Calculated properties

Compound & Symmetry & Functional & Computed smallest valence-to-conduction band gap at the same k-point [eV] \\
\hline
CuGePS & R3m & HSE06 hybrid DFT & 0.651 \\